compound	symmetry	theory	remark	result
Ba2TaMnO6	Fm-3m	HSE06 hybrid DFT	not the ground state	net magnetization 0.40 μB/atom
rhombohedral ordered VSi0.75Ge0.25	R3	HSE06 hybrid DFT	-	heat of formation -0.46 eV atom⁻¹